Calculated properties

r²SCAN gives the (111) surface of AuCu3-type UIr3 (4.6 Å slab) a mean distance to the nearest neighbour of 2.713 Å, a distance between the film's outermost nuclei of 2.616 Å and a shortest distance between two atoms of 2.683 Å.
GGA-PBEsol gives a neutral Ti-site vacancy in Ti-Rh-Al compound TiRhAl5 (space group P4/mmm) (28-atom supercell) a density of states within about 0.4 eV of the Fermi level of 0.372 states/eV per atom.
HSE12s predicts that In6Al7 (space group R-3m) has a density of states within about 0.4 eV of the Fermi level of 0.354 states/eV per atom.
r²SCAN gives the (110) surface of Ru-Rh-Pt-Al compound RuRhPt2Al4 (space group P4mm) (10.9 Å slab) a work function of 4.85 eV.
WC predicts that Zn3TeSe2 (space group I2_12_12_1) has a computed band gap of 0.41 eV.
HSE12 gives the (11-20) surface of thallium cadmium chromium chloride (TlCdCrCl6) (space group P312) (13.0 Å slab) a net moment of 0.33 μB/atom.
HSE12 gives tantalum tungsten germanide (TaWGe) (space group P-62m) a density of states within about 0.2 eV of the Fermi level of 0.208 states/eV per atom.
GGA-PBEsol predicts that the (110) surface of iridium cobalt germanide (IrCoGe2) (space group Fm-3m) (4.2 Å slab) has a work function of 5.04 eV.
r²SCAN predicts that the Ti-Mo-Al compound Ti4MoAl3 (space group Cm) has a lattice constant a of 9.917 Å, a lattice constant b of 9.188 Å and a lattice constant c of 2.831 Å.
MS-PBEl predicts that the (001) surface of Ta-Nb-W compound Ta5NbW6 (space group Immm) (20.4 Å slab) (remark: doubtful: it includes the strain energy of another functional's geometry) has a surface energy of 3.08 J/m2.
MACE-MPA-0 (machine-learned potential) predicts that a P dopant on an O site in CaOF (space group C2/m) (1/8 substitution) has a substitution energy of 3.05 eV.
r²SCAN gives the (001) surface of Ag4TeO5 (space group I4/m) (7.8 Å slab) an ionization energy of 5.79 eV.